DFT results

At the r2SCAN on HSE06 geometries level, the (Ca$_{Ga}$ + F$_{i}$) complex in wurtzite GaN (charge -1, spin 1/2, about C1 symmetry, nucleus: Ga with 4 N at 1.95 to 2.04 Å and 1 F at 2.00 Å, 2.04 Å from the atom with the most spin) (remark: the isotropic part lacks core polarization; in a test radical the isotropic part was over 25% off the all-electron value) shows a ⁶⁹Ga isotropic hyperfine coupling of -55.1 MHz and a ⁶⁹Ga anisotropic hyperfine parameter b (A∥ = a + 2b) of -1.71 MHz.
At the PBEsol on HSE06 geometries level, the (Be$_{Ga}$ + V$_{As}$) complex in zinc-blende GaAs (F-43m, cubic) (charge +1, spin 1/2, about Cs symmetry, nucleus: Ga with 4 As at 2.45 to 2.48 Å, 4.04 Å from the atom with the most spin, mean of 2 alike) (remark: this charge is never the stable one; the isotropic part lacks core polarization) shows a ⁶⁹Ga isotropic hyperfine coupling of 48.5 MHz and a ⁶⁹Ga anisotropic hyperfine parameter b (A∥ = a + 2b) of 3.74 MHz.
According to HSE06, a Cd$_{Ga}$ center in beta-Ga$_{2}$O$_{3}$ (C2/m, monoclinic) (charge +1, spin 1, on the Ga site with 6 O at a mean 2.00 Å, about Cs symmetry, nucleus: Ga with 6 O at 1.93 to 2.04 Å, 2.01 Å from the atom with the most spin, mean of 2 alike) (remark: the isotropic part lacks core polarization) has a ⁶⁹Ga isotropic hyperfine coupling of -26.9 MHz and a ⁶⁹Ga anisotropic hyperfine parameter b (A∥ = a + 2b) of 0.17 MHz.
According to PBEsol on HSE06 geometries, the (Ag$_{Zn}$ + Ga$_{Zn}$) complex in wurtzite ZnO (P6$_{3}$mc, hexagonal) (charge +1, spin 1/2, about C1 symmetry, nucleus: Ga with 4 O at 1.83 to 1.87 Å, part of the defect, 3.53 Å from the atom with the most spin) (remark: the isotropic part lacks core polarization) has a ⁶⁹Ga isotropic hyperfine coupling of -0.83 MHz and a ⁶⁹Ga anisotropic hyperfine parameter b (A∥ = a + 2b) of 0.21 MHz.
According to DD-PBE0 on HSE06 geometries, a Hg$_{Ga}$ center in zinc-blende GaP (F-43m, cubic) (charge 0, spin 1/2, about Cs symmetry, nucleus: Ga with 4 P at 2.34 to 2.37 Å, 2.34 Å from the atom with the most spin, mean of 2 alike) (remark: probably depends on the cell's size; sensitive to the k-mesh; the isotropic part lacks core polarization) has a ⁶⁹Ga isotropic hyperfine coupling of -28.8 MHz and a ⁶⁹Ga anisotropic hyperfine parameter b (A∥ = a + 2b) of 2.08 MHz.
According to HSE06, the (Li$_{Zn}$ + W$_{In}$) complex in InGaZnO$_{4}$ (P2/m, monoclinic) (Ga and Zn ordered in rows, charge +1, spin 1/2, on the In site with 6 O at a mean 2.19 Å, about C1 symmetry, nucleus: Ga with 5 O at 1.84 to 2.11 Å, 3.6 Å from the atom with the most spin) (remark: sensitive to the k-mesh; the isotropic part lacks core polarization) has a ⁶⁹Ga isotropic hyperfine coupling of 26.8 MHz and a ⁶⁹Ga anisotropic hyperfine parameter b (A∥ = a + 2b) of 1.46 MHz.